{"formula": "rhombohedral As", "case": "at 2 GPa", "xc": "r2SCAN+D3(BJ)", "relative volume change [%]": -4.923}
{"formula": "Pt4NbSe8Te2", "sg": "P3m1, no. 156", "case": "at 0.5 GPa", "xc": "r2SCAN+D3(BJ)", "relative volume change [%]": -1.614}
{"formula": "BaMoSe3", "sg": "P63/mmc", "case": "at 2 GPa", "xc": "r²SCAN", "relative volume change [%]": -3.856}
{"formula": "VCr2CoRh4", "sg": "I4/mmm", "case": "at 6 GPa", "xc": "PBEsol", "remark": "doubtful", "relative volume change [%]": -2.251}